Computed values

* InGaZnO₄ in the amorphous state, O atom (bonded to 3 In and 1 Ga; 3.34 Å from the defect) at an O vacancy holding two H (charge 0; as one H on metal and a hydroxyl; the missing O was bonded to 3 In; nearest metals In at 2.0 Å, In at 2.1 Å, In at 2.3 Å, Zn at 3.0 Å and Zn at 3.2 Å): DFT (r2SCAN) (remark: such values missed their lab check; a learned potential made the glass; it may ionize in a larger cell; includes a lasting rearrangement of the glass) ¹⁷O C_Q 3.19 MHz, EFG asymmetry parameter η 0.33